{"formula": "free-standing β-Ga2O3 (100) slab (C2/m phase) with 6 cation layers", "case": "1 H2O adsorbed per side per 35 Å², (2×1) surface unit cell, indices of the 12.2 × 3.0 × 5.8 Å bulk cell", "xc": "LDA on r²SCAN+rVV10 geometries", "remark": "not checked against measurements", "energy relative to the bulk β (C2/m) phase and free H2O at 0 K [meV per cation]": 64.0}